When Sr2CeZrN4 [P2/m] (1/1 SL) is calculated with HSE06, the heat of formation is -1.39 eV atom⁻¹. When a two-dimensional crystal of TaS2 is calculated with LDA, the N(E) within ~0.2 eV of EF is 0.792 states/eV per atom.